germanium dioxide (space group P1, No. 1); HSE06+D3(BJ); calculated bandgap: 5.54 eV [experimental value: GeO2 (rutile, P42/mnm): band gap = 4.68 eV]
HgPbS2 (space group P4/mmm, No. 123); PBEsol; volume per atom: 23.0 Å3/atom